Simulation summary

At the SevenNet-l3i5 (machine-learned potential) level, Ga3B3As4Bi2 (P3m1) (remark: without LO-TO splitting) shows a top optical phonon of 642 cm⁻¹. At the rev-vdW-DF2 level, YPb3 (Pm-3m) (remark: without LO-TO splitting) shows a top optical phonon of 113 cm⁻¹. At the PET-MAD-S 1.6 (machine-learned potential) level, Sc5Bi4Te (Immm) (remark: without LO-TO splitting) shows a top optical phonon of 186 cm⁻¹. At the PBEsol level, Ca2MgCo2 (Immm) (remark: without LO-TO splitting) shows a top optical phonon of 297 cm⁻¹. At the rVV10 level, C7H7ClO4 (P-1) (remark: without LO-TO splitting) shows a top optical phonon of 3446 cm⁻¹. According to r2SCAN, Co3Zn2B2 (Cmmm) (remark: doubtful; without LO-TO splitting) has a top optical phonon of 870 cm⁻¹. According to PET-MAD-S 1.6 (machine-learned potential), cesium hexafluorostannate(IV) (Fm-3m) (remark: without LO-TO splitting) has a top optical phonon of 552 cm⁻¹. At the PET-OMat-S (machine-learned potential) level, Al3S4 (C2/m) (remark: without LO-TO splitting) shows a top optical phonon of 421 cm⁻¹.